Calculated properties

* baddeleyite-type HfO₂, substitutional palladium on the hafnium site, charge -1, spin 1/2, about C1 symmetry, nucleus: Pd with 6 O at 1.97 to 2.24 Å, part of the defect and with the most spin: r2SCAN on HSE06 geometries local spin population from Voronoi analysis 0.650 electrons
* short-circuited Mo(110)/ZrO₂(001)/Mo(110) capacitor with a polar Pca2_1 film, 8 cation planes thick, bcc Mo strained to fit the film, abrupt single-domain model, polarization counted from cubic fluorite, with 1 O removed for each outermost cation at its top interface, polarized toward the top interface: r2SCAN+rVV10 (remark: not checked against measurements) change in electron barrier height at the top interface relative to the stoichiometric interface -0.96 eV
* h-BN in P63/mmc, Si on B's site next to a vacancy of B, at the measured lattice, charge -1, spin 1/2, about C1 symmetry, nucleus: Si with 4 N at 1.64 to 1.92 Å, part of the defect, 4.01 Å from the atom with the most spin: hybrid DFT (HSE06) (remark: the isotropic part lacks core polarization) smallest-magnitude principal value of the ²⁹Si hyperfine tensor 0.17 MHz, median-magnitude eigenvalue of A(²⁹Si) 0.24 MHz, ²⁹Si A-tensor eigenvalue of greatest magnitude 1.15 MHz
* alpha-quartz SiO₂, substitutional aluminum on the silicon site adjacent to an interstitial hydrogen atom, total magnetic moment 1 μB for q = +1 and 0 μB for q = 0: DD-r2SCAN (remark: from an extrapolated curve; such barriers missed their lab check, and real ones can be far lower) classical hole-capture energy barrier from the crossing of the configuration-coordinate curves, initial charge 0 0.03 eV
* bare GaN (101̄0) substrate, surface N atom (bonded to 3 Ga, and to Sn of the adsorbate; 0.1 Å above the adsorbate-free surface's top heavy atom) beside intact adsorbed Sn(NMe2)4, adsorbed at an areal density of 1.01/nm²: HSE06 ΔSCF on r2SCAN+rVV10 geometries (remark: its lab check passed, but had no case like this) N 1s binding energy (referenced to the vacuum level of the adsorbate-free surface, calibrated to one measured line) 402.03 eV, nitrogen 1s core-electron binding energy shift (ΔCEBE) from the same level in the substrate 0.24 eV
* zinc-blende GaAs in F-43m, N on As's site next to a vacancy of As, net spin 1 μB at charge 0 and 0 μB at charge -1, in a metastable form at charge 0: DD-r2SCAN (remark: one charge is never the lowest (negative U)) transition level ε(0/-) measured from the VBM 0.74 eV, transition level ε(0/-) measured down from the CBM 0.61 eV
* fluorinated bixbyite Y₂O₃(111) slab with 3.1 F_bridge per nm² plus 2.1 adsorbed HF per nm², 1.94 nm² supercell: r2SCAN+rVV10 (remark: from a provisional projection) pre-modification mean ICOHP of the back bonds to Y that survive, at surface O that becomes bonded to 1 added H -4.43 eV, mean ICOHP of the intact O–Y back bonds after modification, for surface O bonded to 1 added H -2.43 eV
* BCl₃ on the bare (110) surface of rutile GeO₂, coverage 0.93 per nm², reacted: split into BCl2 (on O) and Cl (on Ge), 1 B-Cl bond opened: RPBE-D3//r2SCAN+rVV10 (remark: not checked against measurements; depends on the slab's thickness; other products may be lower) reactive adsorption energy relative to the gas-phase molecule (negative = exothermic) -1.60 eV
* metal-insulator-metal stack of amorphous HfO₂ and amorphous SiO₂ with TiN(001) electrodes (oxygen excess of 1.7 nm⁻²), Ti atom (bonded to 1 H at 1.76 Å and 6 N at 2.12 to 2.20 Å; bonded to the added H; 4.2 Å into the electrode from the electrode's outer plane against the amorphous HfO2) at interstitial H (3.2 Å into the electrode from the electrode's outer plane against the amorphous HfO2) in a stack: LAK ΔSCF on r2SCAN geometries (remark: atoms' shifts narrowly missed their lab check; one small model of the interface; the stack has a lower, rebuilt form) change in the same atom's Ti 2p binding energy on introducing the defect -0.03 eV
* P in a subsurface interstitial site below the Si-terminated (021) surface of C49-TiSi₂, axes a < c < b, 1.2 P atoms/nm², most stable site up to 2.37 Å deep: rev-vdW-DF2 (remark: the real surface would probably be partly covered by its own adatoms; a host atom moved far off its site; metastable, as a structure with a displaced host atom lies over 1 eV lower) maximum host-atom displacement Δr_max 1.33 Å, host-lattice strain energy 3.02 eV
* wet-etch step in which aqueous OH⁻ breaks the Ga-O bond of the Ga₂O₃ cluster model GaCl₂(H₂O)-OGa(OH)₂(H₂O), 3 extra explicit H2O, [etchant] = 1 M, hydrolysis pathway: PBE0-D3(BJ)/SMD//B3LYP-D4 (remark: this method missed its lab check; the metal has fewer neighbors than in many solids, so may react far more easily than its film; the metal may hold too few waters; ωB97M-V's barriers on metals are below measured ones; forms with a further bridge, which can be much lower, were left out) Gibbs free energy of activation ΔG‡ at 25 °C for the greatest climb from the reactants or any previously reached minimum 32.2 kJ mol⁻¹, log10 of the reaction rate per bond in 1/s from the Eyring equation at 25 °C with 1 M etchant 7.2
* reaction Ta((CH3)3CN)(N(CH3)2)3(NH)* → Ta((CH3)3CN)(N(CH3)2)2(NH)* + N(CH3)2* on N-terminated ε-TaN(10-11): harmonic transition-state theory on r2SCAN+rVV10//rev-vdW-DF2 (remark: the same calculation in rev-vdW-DF2 missed its lab check on barriers) decadic logarithm of the forward rate coefficient in s⁻¹ at 200 °C 4.4, decadic logarithm of the forward rate coefficient in s⁻¹ at 300 °C 5.9, decadic logarithm of the forward rate coefficient in s⁻¹ at 400 °C 6.9, log10 of the reverse rate coefficient in s⁻¹ per surface site at 300 °C, for unit coverages of the reacting species -8.3
* initially bare Ag(111), after adsorbing 3.5 H per nm², reaction 1/2 H2(g) → H(surface), 0.86 nm² cell: rev-vdW-DF2//r2SCAN+rVV10 (remark: r2SCAN+rVV10 missed its lab check) average reaction energy from zero to this coverage 0.18 eV, mean reaction energy between 1.2 nm⁻² and this coverage 0.16 eV
* pristine β-Ga₂O₃(010), surface Ga atom (bonded to 3 O, and to N of the adsorbate; 0.1 Å below the adsorbate-free surface's top heavy atom) beside intact adsorbed pyridine, adsorbed at an areal density of 0.73/nm²: HSE06 ΔSCF on r2SCAN+rVV10 geometries (remark: its lab check passed, but had no case like this; the surface is metastable, as it has a lower form) gallium 2p3/2 core-electron binding energy shift (ΔCEBE) from the same level in the substrate -0.13 eV
* α-Al₂O₃, interstitial titanium atom: hybrid DFT (HSE06) (remark: a lower state may be missing; a charge may not be stable; this method missed its lab check) lowest stable defect charge state -4 e
* O1 Zn1, substitutional palladium on the zinc site, charge +1, spin 3/2, about C3v symmetry, nucleus: Zn with 4 O at 1.95 to 2.01 Å, 3.3 Å from the atom with the most spin, mean of 6 alike: hybrid DFT (HSE06) (remark: the isotropic part lacks core polarization) isotropic hyperfine coupling constant of ⁶⁷Zn -1.95 MHz, Zn-67 anisotropic HFCC A_dip (A∥ = A_iso + 2A_dip) -0.31 MHz